Simulation summary

Cl6 Cs1 Li1 Te1(11-20) slab (space group P312), 9.9-Å-thick slab by DFT-HSE06 -> computed energy gap 2.5 eV
As2O3 (space group P21), sheet, 2 layers by r2SCAN+D3(BJ)-ATM -> computed energy gap 4.1 eV; vs lab value: bulk As2O3 (monoclinic, P21/c): band gap = 4.0 eV
C2 K1 O2 Rb1 (space group Cmcm) by HSE12 -> computed energy gap 3.8 eV
Sb1 Sc1 Y1(100) slab (space group P4/nmm), 4.3-Å-thick slab by DFT-HSE06 -> computed energy gap 0.0 eV
Co2 Ni3 Pt2 (space group C2/m) by HSE12s -> computed energy gap 0.0 eV
Ag1 Cu2 Ni1(11-20) slab (space group R3m), 6.6-Å-thick slab by HISS -> computed energy gap 0.0 eV
Ba2 Sr2 Zn1, (001) slab, thickness ≈ 13 Å, indices referred to the ordered cell by DFT-PBEsol -> computed energy gap 0.0 eV
Ba1 In2 Pt1 Rh1(100) slab (space group P4/nmm), 9.3-Å-thick slab by DFT-HSE06 -> computed energy gap 0.0 eV
Bi1 In1 Ni3 (space group P-6m2) by DFT (LDA) -> computed energy gap 0.0 eV
Rh2 Si1 Ti1(100) slab (space group I4/mmm), 5.9-Å-thick slab by HSE12s+SOC -> computed energy gap 0.0 eV
NiAuSnSb, (11-20) film, about 10 Å thick (on the ordered crystal's own axes), with Ge for the outermost Sn by SG4 -> computed energy gap 0.0 eV
Ga1 Ir2 Si1 Sr2 (space group P4mm) by DFT-HSE06 -> computed energy gap 0.0 eV
Ni2 Te2 Y7 (space group Imm2) by DFT-PBEsol -> computed energy gap 0.0 eV
Cd1 Mg2 Se5 Zn2(100) slab (space group Imm2), 8.2-Å-thick slab by DFT-PBEsol -> computed energy gap 2.1 eV
ScSbTe (space group I4/mmm), (100) surface, 8.3 Å film by WC -> computed energy gap 0.0 eV
Pb3 Se2 Te1 (space group P-3m1) by HSE12s -> computed energy gap 0.8 eV